First-principles data

[PBE] Co2Ag (I4/mcm), on the lattice of Co2Cu: net magnetization = 1.05 μB per atom
[LDA] GaNi2Cu (Fm-3m, No. 225), at the lattice parameters of TiNi2Cu: net magnetization = 0.00 μB per atom
[r2SCAN] YBiMn2O6 (R3, No. 146): net magnetization = 0.80 μB per atom
[SCAN] Ce2AsO2 (I4/mmm): net magnetization = 0.20 μB per atom
[PBE+D3(BJ)] VPtTe4 (P2/m, No. 10), uniaxially strained by -1.5% along [001]: net magnetization = 0.27 μB per atom
[rSCAN] CuSnO3 (C2/m, No. 12): net magnetization = 0.20 μB per atom
[PBE] VMnAg5 (Cm, No. 8), +2.25% shear deformation between [010] and [001] (remark: not the ground state): net magnetization = 0.97 μB per atom
[PBEsol] Co3O4 (Fd-3m) (remark: doubtful: a reported test of magnetic order or of stability may not show what is said of it): net magnetization = 0.43 μB per atom
[PBE] La2MnAlO6 (P4/mmm, No. 123), at 10 GPa (remark: doubtful): net magnetization = 0.35 μB per atom
[PBEsol] NiAs-type MnSb (P63/mmc, No. 194) (remark: not the ground state): net magnetization = 0.00 μB per atom; vs expt.: saturation moment per atom 1.76 μB (extrapolated to 0 K)
[PBEsol] Ti3VO8 (C2/m, No. 12), uniaxially strained by +1.5% along [010]: net magnetization = 0.08 μB per atom
[WC] WVO4 (I-4m2, No. 119): net magnetization = 0.43 μB per atom
[LAK] Co2PdPtCu4 (P4mm, No. 99), at 5 GPa: net magnetization = 0.51 μB per atom
[PBE] IrCo3 (Cmc21), +1.6% biaxial strain in the (001) plane, other dimensions held: net magnetization = 1.37 μB per atom
[PBE] Mn6PtNi5 (P2/m): net magnetization = 2.21 μB per atom
[LDA] NbVSe4 (P-6m2), on the lattice of NbVS4: net magnetization = 0.06 μB per atom
[PBE] FeSb3 (Im-3): net magnetization = 0.25 μB per atom
[PBE+U] Y2MnFeO6 (Fm-3m, No. 225), at the lattice parameters of La2MnFeO6: net magnetization = 0.84 μB per atom
[BLYP+U] Ba2FeTeO6 (P4/mmm, No. 123), ordered, space group P4/mmm, 67% unlike pairs: net magnetization = 0.44 μB per atom
[PBEsol] CsNiCl3 (P63/mmc), -1.2% uniaxial strain along [0001]: net magnetization = 0.40 μB per atom
[HSE06] Zr2VSe6, sheet: net magnetization = 0.16 μB per atom
[PBEsol] Mn2FeCo (P4mm, No. 99): net magnetization = 1.69 μB per atom
[LDA] Fe6Co5Ni (Pmmm, No. 47), uniaxially strained by +1.6% along [010]: net magnetization = 2.13 μB per atom
[PBE] NaMnO2 (P-1, No. 2), uniaxially strained by +0.5% along [001]: net magnetization = 0.00 μB per atom